formula, space group, system, method, remark, result
tetragonal Hf2PdH2 (hafnium palladium hydride), I4/mmm, r²SCAN geometry, LAK + Boltzmann transport with a constant relaxation time, the same calculation in r2SCAN missed its lab check on Hall coefficients for a constant mean free path; a component's sign depends on the scattering that is assumed, "low-field ordinary Hall constant at 295 K for a field applied along the a direction (positive if hole-like) -0.855 ×10⁻¹⁰ m³/C; R_H (ordinary, B → 0, B ∥ c, T = 295 K, negative if electron-like) 0.583 ×10⁻¹⁰ m³/C; ordinary R_H at 295 K (low-field limit, directional average, negative if electron-like) -0.376 ×10⁻¹⁰ m³/C"
orthorhombic YIrSi (yttrium iridium silicide), Pnma, "r²SCAN meta-GGA geometry, axes labelled c, a, b from longest to shortest", r2SCAN + Boltzmann transport with a constant mean free path, "this method missed its lab check; the mean Hall coefficient's sign depends on the scattering that is assumed; the bands' parts of the mean Hall coefficient nearly cancel, so unequal scattering could change even its sign", "low-field ordinary Hall constant at 295 K for a field applied along the a direction (positive if hole-like) 2.89 ×10⁻¹⁰ m³/C; ordinary Hall effect (OHE) coefficient in a weak b-axis magnetic field at 295 K (negative for electrons) 1.13 ×10⁻¹⁰ m³/C; R_H (ordinary, B → 0, B ∥ c, T = 295 K, negative if electron-like) -7.17 ×10⁻¹⁰ m³/C; ordinary R_H at 295 K (low-field limit, directional average, negative if electron-like) -1.05 ×10⁻¹⁰ m³/C"
tetragonal LaRhSi3 (lanthanum rhodium silicide), I4mm, r²SCAN geometry, r2SCAN + Boltzmann transport with a constant mean free path, "this method missed its lab check; the bands' parts of the mean Hall coefficient nearly cancel, so unequal scattering could change even its sign", "low-field ordinary Hall constant at 295 K for a field applied along the a direction (positive if hole-like) 0.467 ×10⁻¹⁰ m³/C; R_H (ordinary, B → 0, B ∥ c, T = 295 K, negative if electron-like) 2.19 ×10⁻¹⁰ m³/C; ordinary R_H at 295 K (low-field limit, directional average, negative if electron-like) 1.04 ×10⁻¹⁰ m³/C"
orthorhombic Ca-Cu compound Ca2Cu, Pnma, "r²SCAN meta-GGA geometry, axes labelled c, a, b from longest to shortest", PBEsol + Boltzmann transport with a constant relaxation time, "the same calculation in r2SCAN missed its lab check on Hall coefficients for a constant mean free path; without dispersion, so weakly bound layers or chains may lie too far apart", "low-field ordinary Hall constant at 295 K for a field applied along the a direction (positive if hole-like) 0.371 ×10⁻¹⁰ m³/C; ordinary Hall effect (OHE) coefficient in a weak b-axis magnetic field at 295 K (negative for electrons) 0.720 ×10⁻¹⁰ m³/C; R_H (ordinary, B → 0, B ∥ c, T = 295 K, negative if electron-like) 4.16 ×10⁻¹⁰ m³/C; ordinary R_H at 295 K (low-field limit, directional average, negative if electron-like) 1.75 ×10⁻¹⁰ m³/C"
orthorhombic NbReSi (niobium rhenium silicide), Ima2, "geometry optimized at the r²SCAN level, axis convention c < a < b", r2SCAN + spin-orbit coupling + Boltzmann transport with a constant relaxation time, the same calculation in r2SCAN missed its lab check on Hall coefficients for a constant mean free path; the mean Hall coefficient's sign depends on the scattering that is assumed, "low-field ordinary Hall constant at 295 K for a field applied along the a direction (positive if hole-like) 11.9 ×10⁻¹⁰ m³/C; ordinary Hall effect (OHE) coefficient in a weak b-axis magnetic field at 295 K (negative for electrons) -13.1 ×10⁻¹⁰ m³/C; R_H (ordinary, B → 0, B ∥ c, T = 295 K, negative if electron-like) -9.58 ×10⁻¹⁰ m³/C; ordinary R_H at 295 K (low-field limit, directional average, negative if electron-like) -3.58 ×10⁻¹⁰ m³/C"
Hf2SnC MAX phase, -, r²SCAN geometry, LAK + Boltzmann transport with a constant relaxation time, the same calculation in r2SCAN missed its lab check on Hall coefficients for a constant mean free path, "low-field ordinary Hall constant at 295 K for a field applied along the a direction (positive if hole-like) -2.83 ×10⁻¹⁰ m³/C; R_H (ordinary, B → 0, B ∥ c, T = 295 K, negative if electron-like) -0.912 ×10⁻¹⁰ m³/C; ordinary R_H at 295 K (low-field limit, directional average, negative if electron-like) -2.19 ×10⁻¹⁰ m³/C"
CrB4, Immm, "r2SCAN structure, axes a < b < c", PBEsol + Boltzmann transport with a constant mean free path, the same calculation in r2SCAN missed its lab check; the lattice has imaginary phonons at 295 K in one or more functionals; so anisotropic that a polycrystal's value can lie far from the mean, "low-field ordinary Hall constant at 295 K for a field applied along the a direction (positive if hole-like) 4.35 ×10⁻¹⁰ m³/C; ordinary Hall effect (OHE) coefficient in a weak b-axis magnetic field at 295 K (negative for electrons) -5.03 ×10⁻¹⁰ m³/C; R_H (ordinary, B → 0, B ∥ c, T = 295 K, negative if electron-like) -15.1 ×10⁻¹⁰ m³/C; ordinary R_H at 295 K (low-field limit, directional average, negative if electron-like) -5.26 ×10⁻¹⁰ m³/C"
CdMo6S8, R-3, r2SCAN structure, r2SCAN + Boltzmann transport with a constant mean free path, "this method missed its lab check; the bands' parts of the mean Hall coefficient nearly cancel, so unequal scattering could change even its sign", "low-field ordinary Hall constant at 295 K for a field applied along the a direction (positive if hole-like) 1.79 ×10⁻¹⁰ m³/C; R_H (ordinary, B → 0, B ∥ c, T = 295 K, negative if electron-like) -5.41 ×10⁻¹⁰ m³/C; ordinary R_H at 295 K (low-field limit, directional average, negative if electron-like) -0.608 ×10⁻¹⁰ m³/C"
rock-salt SnAs, Fm-3m, -, RPBE + Boltzmann transport with electron-phonon scattering, the same calculation in r2SCAN missed its lab check on Hall coefficients for a constant mean free path; the phonons aren't converged, "ordinary R_H at 295 K (low-field limit, negative if electron-like) -2.10 ×10⁻¹⁰ m³/C; phonon-limited Hall mobility μ_H at 295 K 18 cm2/V·s"
TiP-type ZrAs, -, r²SCAN geometry, r2SCAN + Boltzmann transport with a constant relaxation time, this method missed its lab check on Hall coefficients for a constant mean free path, "low-field ordinary Hall constant at 295 K for a field applied along the a direction (positive if hole-like) -17.5 ×10⁻¹⁰ m³/C; R_H (ordinary, B → 0, B ∥ c, T = 295 K, negative if electron-like) -6.48 ×10⁻¹⁰ m³/C; ordinary R_H at 295 K (low-field limit, directional average, negative if electron-like) -13.8 ×10⁻¹⁰ m³/C"
θ-Ni2Si, P63/mmc, r2SCAN structure, LAK + Boltzmann transport with a constant mean free path, the same calculation in r2SCAN missed its lab check; the lattice has imaginary phonons at 295 K in one or more functionals, "low-field ordinary Hall constant at 295 K for a field applied along the a direction (positive if hole-like) 0.510 ×10⁻¹⁰ m³/C; R_H (ordinary, B → 0, B ∥ c, T = 295 K, negative if electron-like) 1.23 ×10⁻¹⁰ m³/C; ordinary R_H at 295 K (low-field limit, directional average, negative if electron-like) 0.751 ×10⁻¹⁰ m³/C"
monoclinic Rb3Cu8Se6 (rubidium copper selenide), C2/m, "crystal structure from r²SCAN, cell edges b, c, a in order of increasing length", r2SCAN + Boltzmann transport with a constant relaxation time, this method missed its lab check on Hall coefficients for a constant mean free path; so anisotropic that a polycrystal's value can lie far from the mean, "ordinary R_H at 295 K (low-field limit, directional average, negative if electron-like) 2.31 ×10⁻¹⁰ m³/C"
monoclinic Pd-Ga compound Pd13Ga5, C2/m, "crystal structure from r²SCAN, cell edges b, c, a in order of increasing length", PBEsol + Boltzmann transport with a constant mean free path, the same calculation in r2SCAN missed its lab check, "ordinary R_H at 295 K (low-field limit, directional average, negative if electron-like) -2.53 ×10⁻¹⁰ m³/C"
L12 CuAu3, -, -, r2SCAN + Boltzmann transport with electron-phonon scattering, this method missed its lab check on Hall coefficients for a constant mean free path, "ordinary R_H at 295 K (low-field limit, negative if electron-like) -0.461 ×10⁻¹⁰ m³/C; phonon-limited Hall mobility μ_H at 295 K 9.3 cm2/V·s"
L10 TiIr, -, r²SCAN geometry, r2SCAN + Boltzmann transport with a constant relaxation time, this method missed its lab check on Hall coefficients for a constant mean free path; the lattice has imaginary phonons at 295 K in one or more functionals; the mean Hall coefficient's sign depends on the scattering that is assumed, "low-field ordinary Hall constant at 295 K for a field applied along the a direction (positive if hole-like) 0.759 ×10⁻¹⁰ m³/C; R_H (ordinary, B → 0, B ∥ c, T = 295 K, negative if electron-like) 0.789 ×10⁻¹⁰ m³/C; ordinary R_H at 295 K (low-field limit, directional average, negative if electron-like) 0.769 ×10⁻¹⁰ m³/C"
Zr9Ni11, I4/m, r2SCAN structure, r2SCAN + Boltzmann transport with a constant relaxation time, this method missed its lab check on Hall coefficients for a constant mean free path, "low-field ordinary Hall constant at 295 K for a field applied along the a direction (positive if hole-like) 2.47 ×10⁻¹⁰ m³/C; R_H (ordinary, B → 0, B ∥ c, T = 295 K, negative if electron-like) 8.04 ×10⁻¹⁰ m³/C; ordinary R_H at 295 K (low-field limit, directional average, negative if electron-like) 4.33 ×10⁻¹⁰ m³/C"
tetragonal Pt5AgSi (platinum silver silicide), P4/mmm, r²SCAN geometry, HSE06 + Boltzmann transport with a constant relaxation time, the same calculation in r2SCAN missed its lab check on Hall coefficients for a constant mean free path; the mean Hall coefficient's sign depends on the scattering that is assumed; may not be converged, "low-field ordinary Hall constant at 295 K for a field applied along the a direction (positive if hole-like) -0.711 ×10⁻¹⁰ m³/C; R_H (ordinary, B → 0, B ∥ c, T = 295 K, negative if electron-like) -1.32 ×10⁻¹⁰ m³/C; ordinary R_H at 295 K (low-field limit, directional average, negative if electron-like) -0.913 ×10⁻¹⁰ m³/C"
cubic CuTe2 (copper telluride), Pa-3, r²SCAN geometry, r2SCAN + Boltzmann transport with a constant relaxation time, this method missed its lab check on Hall coefficients for a constant mean free path, "ordinary R_H at 295 K (low-field limit, negative if electron-like) 1.87 ×10⁻¹⁰ m³/C"
Pd3Bi2S2, C2/m, "r2SCAN structure, axes c < b < a", LAK + Boltzmann transport with a constant mean free path, the same calculation in r2SCAN missed its lab check; so anisotropic that a polycrystal's value can lie far from the mean, "ordinary R_H at 295 K (low-field limit, directional average, negative if electron-like) 1.74 ×10⁻¹⁰ m³/C"
hexagonal HfReSi (hafnium rhenium silicide), P-62m, r²SCAN geometry, LAK + Boltzmann transport with a constant relaxation time, the same calculation in r2SCAN missed its lab check on Hall coefficients for a constant mean free path; so anisotropic that a polycrystal's value can lie far from the mean, "low-field ordinary Hall constant at 295 K for a field applied along the a direction (positive if hole-like) 8.84 ×10⁻¹⁰ m³/C; R_H (ordinary, B → 0, B ∥ c, T = 295 K, negative if electron-like) 20.2 ×10⁻¹⁰ m³/C; ordinary R_H at 295 K (low-field limit, directional average, negative if electron-like) 12.6 ×10⁻¹⁰ m³/C"
tetragonal Ba-Pb compound Ba5Pb3, I4/mcm, r²SCAN geometry, r2SCAN + spin-orbit coupling + Boltzmann transport with a constant relaxation time, the same calculation in r2SCAN missed its lab check on Hall coefficients for a constant mean free path; the structure isn't fully relaxed; so anisotropic that a polycrystal's value can lie far from the mean, "low-field ordinary Hall constant at 295 K for a field applied along the a direction (positive if hole-like) -75.9 ×10⁻¹⁰ m³/C; R_H (ordinary, B → 0, B ∥ c, T = 295 K, negative if electron-like) 86.1 ×10⁻¹⁰ m³/C; ordinary R_H at 295 K (low-field limit, directional average, negative if electron-like) -21.9 ×10⁻¹⁰ m³/C"
half-Heusler MgPdSb, F-43m, r²SCAN geometry, LAK + Boltzmann transport with a constant mean free path, the same calculation in r2SCAN missed its lab check, "ordinary R_H at 295 K (low-field limit, negative if electron-like) 2.43 ×10⁻¹⁰ m³/C"
B2 MgAu, Pm-3m, r²SCAN geometry, r2SCAN + spin-orbit coupling + Boltzmann transport with a constant mean free path, the same calculation in r2SCAN missed its lab check, "ordinary R_H at 295 K (low-field limit, negative if electron-like) -0.270 ×10⁻¹⁰ m³/C"
δ-Ni2Al3, P-3m1, r²SCAN geometry, r2SCAN + Boltzmann transport with a constant mean free path, this method missed its lab check, "low-field ordinary Hall constant at 295 K for a field applied along the a direction (positive if hole-like) 2.36 ×10⁻¹⁰ m³/C; R_H (ordinary, B → 0, B ∥ c, T = 295 K, negative if electron-like) 3.63 ×10⁻¹⁰ m³/C; ordinary R_H at 295 K (low-field limit, directional average, negative if electron-like) 2.78 ×10⁻¹⁰ m³/C"